compound  symmetry  case  theory  remark  result
wurtzite ZnO  -  complex formed by Zn-site Ag and Zn-site Mg (AgZn–MgZn), charge +1, spin 1, about C1 symmetry, nucleus: Zn with 4 O at 1.95 to 2.01 Å, 3.41 Å from the atom with the most spin  DD-PBE0 on HSE06 geometries  -  ⁶⁷Zn quadrupolar coupling constant CQ 11.4 MHz; Voronoi spin population of the atom 0.005 electrons
bixbyite In2O3  Ia-3  N on O's site next to Zn on In's site, charge +3, spin 1/2, on the In site with 6 O at a mean 2.19 Å, about C1 symmetry, nucleus: Zn with 1 N at 1.93 Å and 3 O at 1.93 to 1.95 Å, part of the defect, 1.93 Å from the atom with the most spin  PBEsol on HSE06 geometries  -  ⁶⁷Zn quadrupolar coupling constant CQ 27.5 MHz; Voronoi spin population of the atom 0.036 electrons
α-Al2O3  -  complex formed by Al-site Y and Al-site Zn (YAl–ZnAl), charge +1, spin 1, about C1 symmetry, nucleus: Zn with 4 O at 1.87 to 2.05 Å, part of the defect, 2.51 Å from the atom with the most spin  r2SCAN on HSE06 geometries  -  ⁶⁷Zn quadrupolar coupling constant CQ 33.6 MHz; Voronoi spin population of the atom 0.041 electrons
wurtzite GaN  P63mc  complex formed by Ga-site Cd and Ga-site Zn (CdGa–ZnGa), charge 0, spin 1, about C1 symmetry, nucleus: Zn with 4 N at 2.00 to 2.02 Å, part of the defect, 2.02 Å from the atom with the most spin  r2SCAN on HSE06 geometries  -  ⁶⁷Zn quadrupolar coupling constant CQ 17.0 MHz; Voronoi spin population of the atom 0.043 electrons
C-type Y2O3  -  Y-site Zn (ZnY), charge +2, spin 3/2, on the Y site with 6 O at a mean 2.28 Å, about C3 symmetry, nucleus: Zn with 3 O at 1.94 Å, part of the defect, 2.91 Å from the atom with the most spin  DD-PBE0 on HSE06 geometries  a lower, rearranged state exists; the ground state is unsure  ⁶⁷Zn quadrupolar coupling constant CQ 60.4 MHz; Voronoi spin population of the atom -0.005 electrons
rutile SnO2  P42/mnm  Nb on Sn's site next to Zn on Sn's site, charge 0, spin 1/2, about Cs symmetry, nucleus: Zn with 5 O at 2.00 to 2.27 Å, part of the defect, 2.27 Å from the atom with the most spin  PBEsol on HSE06 geometries  -  ⁶⁷Zn quadrupolar coupling constant CQ 16.5 MHz; Voronoi spin population of the atom -0.004 electrons
A-type La2O3  -  La-site Zn (ZnLa), charge 0, spin 1/2, about Cs symmetry, nucleus: Zn with 4 O at 2.00 to 2.11 Å, part of the defect, 3.33 Å from the atom with the most spin  DFT-HSE06  a lower, rearranged state exists  ⁶⁷Zn quadrupolar coupling constant CQ 24.0 MHz; nuclear quadrupole coupling asymmetry η 0.16; Voronoi spin population of the atom -0.003 electrons; s-projected spin magnetization within the atom's PAW sphere -0.001 electrons; atomic p spin population ρp (PAW sphere) -0.001 electrons; d contribution to the site's PAW-sphere spin magnetisation 0.001 electrons
InGaZnO4  P2/m  complex formed by In-site W and Zn on the Ga site (WIn–ZnGa), Ga and Zn ordered in rows, charge +1, spin 1/2, on the In site with 6 O at a mean 2.19 Å, about C1 symmetry, nucleus: Zn with 4 O at 1.96 to 2.04 Å, 3.61 Å from the atom with the most spin  DD-PBE0 on HSE06 geometries  -  ⁶⁷Zn quadrupolar coupling constant CQ 8.85 MHz; Voronoi spin population of the atom 0.002 electrons